Computed values

formula, case, theory, breaking Mo–C bond length [Å], Mayer bond index of the breaking Mo···C bond, breaking Al–C bond length [Å], Mayer bond index of the breaking Al···C bond, forming Mo–C bond length [Å], Mayer bond index for the forming Mo-C bond
transition state of the gas-phase ligand exchange MoCp(CO)2(NO) + Al(CH3)3 → Mo(CH3)(CO)2(NO) + Al(CH3)2Cp, singlet reaction channel, ωB97X-V, 2.44, 0.43, 2.48, 0.31, 2.30, 0.78